Simulation summary

amorphous In-Ga oxide (In:Ga = 3:1), O atom (bonded to 1 In and 2 Ga; 2.42 Å from the defect) at an O vacancy (charge +2; the missing O was bonded to 3 In and 1 Ga; nearest metals In at 1.9 Å, In at 2.2 Å, Ga at 2.4 Å, In at 2.6 Å and In at 3.3 Å) | HSE06 on r²SCAN geometries (remark: such values missed their lab check; a learned potential made the glass) | C_Q(¹⁷O): 3.71 MHz
amorphous Ga-Zn oxide (Ga:Zn = 2:1), O atom (bonded to 1 Ga and 3 Zn; 3.51 Å from the defect) at an O vacancy (charge 0; the missing O was bonded to 2 Ga and 1 Zn; nearest metals Ga at 1.5 Å, Ga at 1.5 Å, Zn at 2.3 Å, Ga at 2.9 Å and Ga at 3.3 Å) | HSE06 on r²SCAN geometries (remark: such values missed their lab check; a learned potential made the glass) | C_Q(¹⁷O): 2.83 MHz
Ga-Zn-O in the amorphous phase (Ga:Zn at. ratio 5:1), O atom (bonded to 3 Ga and 1 Zn; 3.76 Å from the defect) at an O vacancy (charge +2; the missing O was bonded to 3 Ga; nearest metals Ga at 2.2 Å, Ga at 2.4 Å, Ga at 2.5 Å, Ga at 2.5 Å and Ga at 2.8 Å) | r2SCAN (remark: such values missed their lab check; a learned potential made the glass; includes a lasting rearrangement of the glass) | C_Q(¹⁷O): 3.58 MHz | asymmetry parameter of the nuclear quadrupole interaction: 0.73
Ga-Zn-O in the amorphous phase (Ga:Zn at. ratio 1:2), O atom (bonded to 1 Ga and 2 Zn; 3.65 Å from the defect) at interstitial H (charge -1; as H on metal; nearest metals Zn at 1.7 Å, Ga at 1.8 Å, Ga at 2.7 Å, Zn at 2.8 Å and Zn at 3.0 Å) | HSE06 on r²SCAN geometries (remark: such values missed their lab check; a learned potential made the glass; usually not the lowest form at this charge; includes a lasting rearrangement of the glass) | C_Q(¹⁷O): 5.25 MHz
a-InGaZnO (In:Ga:Zn = 2:3:1), O atom (bonded to 1 In and 2 Ga; 3.88 Å from the defect) at interstitial H (charge +1; as a hydroxyl; nearest metals Ga at 2.5 Å, In at 2.7 Å, In at 2.9 Å, Zn at 3.1 Å and Ga at 3.1 Å) | r2SCAN (remark: such values missed their lab check; a learned potential made the glass) | C_Q(¹⁷O): 4.15 MHz | asymmetry parameter of the nuclear quadrupole interaction: 0.77
a-InGaZnO (In:Ga:Zn = 3:2:1), O atom (bonded to 3 In and 1 Ga; 3.48 Å from the defect) at an O vacancy (charge +2; the missing O was bonded to 3 In; nearest metals In at 2.0 Å, In at 2.3 Å, In at 2.4 Å, Ga at 3.1 Å and Ga at 3.4 Å) | LAK on r²SCAN geometries (remark: such values missed their lab check; a learned potential made the glass) | C_Q(¹⁷O): -2.32 MHz
a-InGaZnO (In:Ga:Zn = 2:1:3), O atom (bonded to 1 In and 3 Zn at 1.94 to 2.19 Å), defect-free, quenched sample 3 | LAK on r²SCAN geometries (remark: such values missed their lab check; a learned potential made the glass) | C_Q(¹⁷O): 1.41 MHz
a-InGaZnO (In:Ga:Zn = 5:1:6), O atom (bonded to 1 In, 1 Ga and 1 Zn; 3.03 Å from the defect) at an O vacancy holding one H (charge +1; as H on metal; the missing O was bonded to 2 In and 2 Zn; nearest metals Zn at 2.0 Å, In at 2.1 Å, In at 2.1 Å, Ga at 3.7 Å and Ga at 3.7 Å) | LAK on r²SCAN geometries (remark: such values missed their lab check; a learned potential made the glass; includes a lasting rearrangement of the glass) | C_Q(¹⁷O): 3.26 MHz
a-InGaZnO (In:Ga:Zn = 1:3:2), O atom (bonded to 1 In, 1 Ga and 1 Zn; 2.84 Å from the defect) at an O vacancy (charge 0; the missing O was bonded to 2 In, 1 Ga and 1 Zn; nearest metals In at 1.8 Å, Zn at 1.9 Å, In at 2.3 Å, Zn at 3.2 Å and Ga at 3.2 Å) | r2SCAN (remark: such values missed their lab check; a learned potential made the glass; includes a lasting rearrangement of the glass) | C_Q(¹⁷O): 3.79 MHz | asymmetry parameter of the nuclear quadrupole interaction: 0.50
Ga-Zn-O in the amorphous phase (Ga:Zn at. ratio 1:1), O atom (bonded to 3 Ga; 3.76 Å from the defect) at an O vacancy (charge +2; the missing O was bonded to 1 Ga and 2 Zn; nearest metals Ga at 2.3 Å, Zn at 2.4 Å, Zn at 2.9 Å, Ga at 2.9 Å and Ga at 3.1 Å) | LAK on r²SCAN geometries (remark: such values missed their lab check; a learned potential made the glass) | C_Q(¹⁷O): 5.91 MHz
amorphous In-Ga-Zn oxide (In:Ga:Zn = 2:1:1), O atom (bonded to 3 In; 2.69 Å from the defect) at an O vacancy holding two H (charge 0; as two H on metals; the missing O was bonded to 3 In; nearest metals In at 1.9 Å, In at 2.1 Å, In at 2.3 Å, In at 3.1 Å and Ga at 3.4 Å) | r2SCAN (remark: such values missed their lab check; a learned potential made the glass) | C_Q(¹⁷O): 3.85 MHz | asymmetry parameter of the nuclear quadrupole interaction: 0.38
amorphous In-Ga-Zn oxide (In:Ga:Zn = 1:1:2), O atom (bonded to 1 Ga and 2 Zn; 2.91 Å from the defect) at an O vacancy holding one H (charge +1; as H on metal; the missing O was bonded to 2 Ga and 1 Zn; nearest metals Ga at 1.8 Å, Zn at 2.2 Å, Ga at 2.9 Å, Zn at 3.1 Å and Zn at 3.2 Å) | LAK on r²SCAN geometries (remark: such values missed their lab check; a learned potential made the glass; includes a lasting rearrangement of the glass; the sign means little, as η is near 1) | C_Q(¹⁷O): -4.81 MHz
amorphous In-Ga oxide (In:Ga = 1:1), O atom (bonded to 3 In; 2.76 Å from the defect) at interstitial H (charge -1; as a hydroxyl; nearest metals Ga at 2.3 Å, In at 2.6 Å, In at 2.7 Å, Ga at 2.7 Å and Ga at 2.7 Å) | LAK on r²SCAN geometries (remark: such values missed their lab check; a learned potential made the glass; metals trap two of the electrons, and in HSE06 such forms are almost never as stable as charge +1; includes a lasting rearrangement of the glass) | C_Q(¹⁷O): 5.39 MHz
a-InGaZnO (In:Ga:Zn = 1:4:1), O atom (neighbours Ga at 1.86 Å (which has 4 O), Ga at 1.86 Å (4 O), Ga at 2.08 Å (5 O), Zn at 2.38 Å (4 O); 3.11 Å from the defect) at an O vacancy holding one H (charge -1; as H on metal; the missing O was bonded to 1 In, 1 Ga and 1 Zn; nearest metals Zn at 2.2 Å, Ga at 2.2 Å, In at 2.5 Å, Ga at 2.8 Å and Zn at 3.1 Å) | LAK on r²SCAN geometries (remark: such values missed their lab check; a learned potential made the glass; it may ionize in a larger cell; metals trap two of the electrons, and in HSE06 such forms are almost never as stable as charge +1) | C_Q(¹⁷O): -2.69 MHz | asymmetry parameter of the nuclear quadrupole interaction: 0.71
a-InGaZnO (In:Ga:Zn = 4:1:1), O atom (bonded to 2 In and 1 Ga at 1.84 to 2.17 Å) (the higher in coupling of 2 such), defect-free, quenched sample 6 | r²SCAN with semicore states (remark: such values missed their lab check; a learned potential made the glass) | C_Q(¹⁷O): 5.91 MHz
In-Zn-O in the amorphous phase (In:Zn at. ratio 5:1), O atom (bonded to 3 In; 2.70 Å from the defect) at interstitial H (charge +1; as a hydroxyl; nearest metals In at 2.6 Å, In at 2.7 Å, In at 2.7 Å, In at 2.8 Å and In at 2.8 Å) | r2SCAN (remark: such values missed their lab check; a learned potential made the glass) | C_Q(¹⁷O): 4.80 MHz | asymmetry parameter of the nuclear quadrupole interaction: 0.26
amorphous In-Ga oxide (In:Ga = 2:1), O atom (bonded to 2 In and 1 Ga; 3.00 Å from the defect) at interstitial H (charge -1; as H on metal; nearest metals Ga at 1.6 Å, In at 2.5 Å, In at 2.8 Å, In at 3.0 Å and Ga at 3.2 Å) | LAK on r²SCAN geometries (remark: such values missed their lab check; a learned potential made the glass; usually not the lowest form at this charge) | C_Q(¹⁷O): 4.35 MHz
In-Zn-O in the amorphous phase (In:Zn at. ratio 2:1), O atom (bonded to 3 In and 1 Zn; 3.06 Å from the defect) at an O vacancy holding two H (charge 0; as two H on metals; the missing O was bonded to 3 In and 1 Zn; nearest metals In at 2.0 Å, In at 2.1 Å, In at 2.4 Å, Zn at 2.7 Å and In at 3.3 Å) | LAK on r²SCAN geometries (remark: such values missed their lab check; a learned potential made the glass) | C_Q(¹⁷O): -3.27 MHz
amorphous In-Ga oxide (In:Ga = 1:5), O atom (bonded to 3 Ga at 1.89 to 1.94 Å), defect-free, quenched sample 5 | r²SCAN with semicore states (remark: such values missed their lab check; a learned potential made the glass) | C_Q(¹⁷O): 3.85 MHz
In-Zn-O in the amorphous phase (In:Zn at. ratio 1:2), O atom (bonded to 1 In and 3 Zn; 3.81 Å from the defect) at interstitial H (charge +1; as a hydroxyl; nearest metals Zn at 2.3 Å, Zn at 2.4 Å, Zn at 2.5 Å, In at 2.6 Å and Zn at 2.7 Å) | LAK on r²SCAN geometries (remark: such values missed their lab check; a learned potential made the glass; includes a lasting rearrangement of the glass) | C_Q(¹⁷O): -2.17 MHz
amorphous In-Ga oxide (In:Ga = 1:2), O atom (bonded to 1 In and 2 Ga at 1.83 to 2.15 Å), defect-free, quenched sample 3 | LAK on r²SCAN geometries (remark: such values missed their lab check; a learned potential made the glass) | C_Q(¹⁷O): 5.49 MHz
amorphous In-Ga-Zn oxide (In:Ga:Zn = 3:1:1), O atom (bonded to 3 In; 2.98 Å from the defect) at interstitial H (charge -1; as a hydroxyl; nearest metals Zn at 2.6 Å, In at 2.9 Å, In at 2.9 Å, Ga at 3.0 Å and In at 3.1 Å) | HSE06 on r²SCAN geometries (remark: such values missed their lab check; a learned potential made the glass; it may ionize in a larger cell; metals trap two of the electrons, and in HSE06 such forms are almost never as stable as charge +1) | C_Q(¹⁷O): 6.23 MHz
In-Zn-O in the amorphous phase (In:Zn at. ratio 1:5), O atom (bonded to 4 Zn; 3.58 Å from the defect) at interstitial H (charge -1; as a hydroxyl; nearest metals Zn at 2.4 Å, Zn at 2.5 Å, Zn at 2.7 Å, Zn at 2.8 Å and In at 2.8 Å) | HSE06 on r²SCAN geometries (remark: such values missed their lab check; a learned potential made the glass; it may ionize in a larger cell; metals trap two of the electrons, and in HSE06 such forms are almost never as stable as charge +1; includes a lasting rearrangement of the glass) | C_Q(¹⁷O): 3.90 MHz
amorphous In-Zn oxide (In:Zn = 1:1), O atom (bonded to 2 In and 2 Zn at 2.00 to 2.13 Å), defect-free, quenched sample 6 | LAK on r²SCAN geometries (remark: such values missed their lab check; a learned potential made the glass) | C_Q(¹⁷O): 3.15 MHz
am-In2O3, O atom (bonded to 3 In at 2.11 to 2.13 Å), defect-free, quenched sample 6 | r²SCAN with semicore states (remark: such values missed their lab check; a learned potential made the glass) | C_Q(¹⁷O): 4.49 MHz
amorphous In-Zn oxide (In:Zn = 1:3), O atom (bonded to 2 In and 2 Zn; to 3 In and 1 Zn without the defect; 3.77 Å from the defect) at interstitial H (charge -1; as a hydroxyl; nearest metals Zn at 2.3 Å, Zn at 2.4 Å, Zn at 2.4 Å, In at 2.7 Å and Zn at 2.8 Å) | LAK on r²SCAN geometries (remark: such values missed their lab check; a learned potential made the glass; it may ionize in a larger cell; metals trap two of the electrons, and in HSE06 such forms are almost never as stable as charge +1; includes a lasting rearrangement of the glass) | C_Q(¹⁷O): -3.12 MHz